Compound; Case; Functional; Remark; Result
amorphous In-Ga-Zn oxide (In:Ga:Zn = 4:1:1); "O atom (bonded to 2 In, 1 Ga and 1 Zn; 3.65 Å from the defect) at an O vacancy (charge +2; the missing O was bonded to 2 In and 1 Ga; nearest metals In at 2.5 Å, Ga at 2.6 Å, In at 2.6 Å, In at 3.2 Å and In at 3.5 Å)"; LAK on r2SCAN geometries; "such values missed their lab check; a learned potential made the glass; the sign means little, as η is near 1"; ¹⁷O quadrupolar coupling constant C_Q -1.66 MHz
amorphous gallium zinc oxide with an atomic Ga:Zn ratio of 1:2; "O atom (bonded to 2 Ga and 2 Zn; 3.25 Å from the defect) at an O vacancy (charge +2; the missing O was bonded to 1 Ga and 3 Zn; nearest metals Ga at 1.8 Å, Zn at 2.2 Å, Zn at 2.3 Å, Zn at 2.3 Å and Zn at 3.1 Å)"; DFT (r2SCAN); "such values missed their lab check; a learned potential made the glass"; "¹⁷O quadrupolar coupling constant C_Q -2.75 MHz; EFG asymmetry parameter η 0.34"
amorphous 1:1:2 indium-gallium-zinc oxide; "O atom (bonded to 3 In; 2.72 Å from the defect) at interstitial H (charge -1; as H on metal; nearest metals Zn at 1.7 Å, Zn at 1.8 Å, Zn at 2.8 Å, Zn at 3.0 Å and In at 3.0 Å)"; DFT (r2SCAN); "such values missed their lab check; a learned potential made the glass; usually not the lowest form at this charge"; "¹⁷O quadrupolar coupling constant C_Q 4.90 MHz; EFG asymmetry parameter η 0.35"
amorphous 1:3:2 indium-gallium-zinc oxide; O atom (bonded to 2 In and 2 Zn at 1.95 to 2.59 Å), quenched, defect-free, sample ID 6; HSE06 on r2SCAN geometries; "such values missed their lab check; a learned potential made the glass"; ¹⁷O quadrupolar coupling constant C_Q 4.25 MHz
amorphous indium gallium oxide with an atomic In:Ga ratio of 1:1; "O atom (bonded to 1 In and 2 Ga; 2.58 Å from the defect) at interstitial H (charge -1; as H on metal; nearest metals In at 1.8 Å, In at 2.1 Å, Ga at 2.7 Å, In at 3.2 Å and Ga at 3.4 Å)"; HSE06 on r2SCAN geometries; "such values missed their lab check; a learned potential made the glass; usually not the lowest form at this charge; includes a lasting rearrangement of the glass"; ¹⁷O quadrupolar coupling constant C_Q 3.77 MHz
amorphous 1:2:1 indium-gallium-zinc oxide; "O atom (of a hydroxyl; neighbours Ga at 1.95 Å (which has 5 O), Zn at 1.97 Å (4 O); H at 0.990 Å; 0.99 Å from the defect) at interstitial H (charge +1; as a hydroxyl; nearest metals Zn at 2.2 Å, Zn at 2.6 Å, Ga at 2.7 Å, Ga at 2.8 Å and In at 2.9 Å)"; LAK on r2SCAN geometries; "such values missed their lab check; a learned potential made the glass"; "¹⁷O quadrupolar coupling constant C_Q -6.17 MHz; EFG asymmetry parameter η 0.59"
amorphous In-Ga-Zn oxide (In:Ga:Zn = 2:3:1); "O atom (bonded to 2 In and 1 Ga; 3.57 Å from the defect) at an O vacancy holding one H (charge -1; as H on metal; the missing O was bonded to 3 In; nearest metals In at 1.8 Å, In at 2.3 Å, In at 2.5 Å, Zn at 2.9 Å and Ga at 3.0 Å)"; DFT (r2SCAN); "such values missed their lab check; a learned potential made the glass; metals trap two of the electrons, and in HSE06 such forms are almost never as stable as charge +1"; "¹⁷O quadrupolar coupling constant C_Q 4.44 MHz; EFG asymmetry parameter η 0.50"
a-InGaZnO4 (cooling rate 3 K/ps); "O atom (bonded to 1 In, 1 Ga and 2 Zn; 2.13 Å from the defect) at interstitial H (charge -1; as a hydroxyl; nearest metals Ga at 2.4 Å, Ga at 2.4 Å, Zn at 2.6 Å, Ga at 3.2 Å and Ga at 3.3 Å)"; HSE06 on r2SCAN geometries; "such values missed their lab check; a learned potential made the glass; it may ionize in a larger cell; metals trap two of the electrons, and in HSE06 such forms are almost never as stable as charge +1"; ¹⁷O quadrupolar coupling constant C_Q 2.38 MHz
amorphous In-Ga-Zn oxide (In:Ga:Zn = 1:4:1); "O atom (bonded to 2 Ga and 1 Zn; to 1 In, 2 Ga and 1 Zn without the defect; 3.63 Å from the defect) at an O vacancy (charge +2; the missing O was bonded to 2 Ga and 1 Zn; nearest metals Ga at 1.6 Å, Ga at 2.4 Å, Zn at 2.7 Å, Ga at 3.0 Å and Ga at 3.5 Å)"; HSE06 on r2SCAN geometries; "such values missed their lab check; a learned potential made the glass; includes a lasting rearrangement of the glass"; ¹⁷O quadrupolar coupling constant C_Q 5.08 MHz
amorphous 3:2:1 indium-gallium-zinc oxide; "O atom (bonded to 2 In and 1 Ga; to 3 In and 1 Ga without the defect; 3.40 Å from the defect) at an O vacancy with one H 6.8 Å away (charge +1; as H on metal; the missing O was bonded to 2 In, 1 Ga and 1 Zn; the metals nearest to the vacant site are Zn at 1.9 Å, In at 1.9 Å, Ga at 2.3 Å, In at 2.5 Å and In at 3.4 Å)"; HSE06 on r2SCAN geometries; "such values missed their lab check; a learned potential made the glass; includes a lasting rearrangement of the glass"; ¹⁷O quadrupolar coupling constant C_Q 5.05 MHz
amorphous In-Zn oxide (In:Zn = 1:2); O atom (bonded to 2 In and 2 Zn at 1.97 to 2.34 Å), defect-free, quenched sample 7; DFT (r2SCAN); "such values missed their lab check; a learned potential made the glass; the sign means little, as η is near 1"; "¹⁷O quadrupolar coupling constant C_Q 2.13 MHz; EFG asymmetry parameter η 0.95"
amorphous In-Ga oxide (In:Ga = 1:5); "O atom (neighbours Ga at 1.83 Å (which has 4 O), Ga at 1.92 Å (5 O), In at 2.14 Å (5 O); 2.6 Å from the defect) at an O vacancy holding one H (charge +1; as H on metal; the missing O was bonded to 1 In and 2 Ga; nearest metals Ga at 2.0 Å, In at 2.1 Å, Ga at 3.0 Å, Ga at 3.1 Å and Ga at 3.6 Å)"; LAK on r2SCAN geometries; "such values missed their lab check; a learned potential made the glass"; "¹⁷O quadrupolar coupling constant C_Q 6.27 MHz; EFG asymmetry parameter η 0.43"
amorphous indium zinc oxide with an atomic In:Zn ratio of 5:1; "O atom (bonded to 2 In and 2 Zn; 2.88 Å from the defect) at interstitial H (charge -1; as a hydroxyl; nearest metals Zn at 2.2 Å, In at 2.4 Å, In at 2.5 Å, In at 2.7 Å and In at 3.1 Å)"; DFT (r2SCAN); "such values missed their lab check; a learned potential made the glass; the structure isn't a minimum in HSE06; it may ionize in a larger cell; metals trap two of the electrons, and in HSE06 such forms are almost never as stable as charge +1; includes a lasting rearrangement of the glass"; "¹⁷O quadrupolar coupling constant C_Q 1.76 MHz; EFG asymmetry parameter η 0.31"
amorphous In-Ga oxide (In:Ga = 2:1); "O atom (bonded to 2 In and 1 Ga; to 3 In and 1 Ga without the defect; 2.70 Å from the defect) at an O vacancy (charge +2; the missing O was bonded to 1 In and 2 Ga; nearest metals Ga at 2.1 Å, Ga at 2.2 Å, In at 2.3 Å, Ga at 3.2 Å and In at 3.5 Å)"; DFT (r2SCAN); "such values missed their lab check; a learned potential made the glass"; "¹⁷O quadrupolar coupling constant C_Q 4.84 MHz; EFG asymmetry parameter η 0.49"
amorphous gallium zinc oxide with an atomic Ga:Zn ratio of 2:1; "O atom (bonded to 3 Ga; 3.51 Å from the defect) at an O vacancy (charge 0; the missing O was bonded to 2 Ga and 1 Zn; nearest metals Ga at 1.4 Å, Ga at 1.7 Å, Zn at 2.3 Å, Ga at 3.1 Å and Ga at 3.1 Å)"; DFT (r2SCAN); "such values missed their lab check; a learned potential made the glass"; "¹⁷O quadrupolar coupling constant C_Q 5.63 MHz; EFG asymmetry parameter η 0.38"
amorphous indium gallium oxide with an atomic In:Ga ratio of 1:2; "O atom (bonded to 2 In and 1 Ga; 2.54 Å from the defect) at an O vacancy (charge +2; the missing O was bonded to 1 In and 2 Ga; nearest metals In at 2.4 Å, Ga at 2.5 Å, Ga at 2.6 Å, Ga at 2.8 Å and Ga at 3.2 Å)"; HSE06 on r2SCAN geometries; "such values missed their lab check; a learned potential made the glass; includes a lasting rearrangement of the glass"; ¹⁷O quadrupolar coupling constant C_Q 4.48 MHz